Calculated properties

La3Ni2IrZn3 intermetallic (#174) by optB88-vdW -> density of electronic states g(E) within roughly 0.4 eV on either side of the Fermi level 0.648 states/eV per atom
WAl5 intermetallic (#182), point defect Re_W, 1/6 substitution by AM05 -> density of electronic states g(E) within roughly 0.4 eV on either side of the Fermi level 0.202 states/eV per atom